Computed values

| Compound | System | Theory | Remark | Shortest O-O bond distance [Å] | Maximum bond distance r<sub>max</sub>(O–O) [Å] | Height relative to the topmost heavy atom of the surface before adsorption [Å] |
|---|---|---|---|---|---|---|
| α-cristobalite SiO<sub>2</sub>(101) surface with 4.9 single silanol groups per nm² | O atom (in C4H10GaO3; bonded to 2 O) of the adsorbed product of the step O-GaEt2* + O3 → O-GaEt(OOOEt)* (earlier: GaEt3 binds at O-H and loses Et as C2H6), coverage 0.61 per nm² | r²SCAN+rVV10 | the product may have lower forms | 1.43 | 1.44 | 2.3 |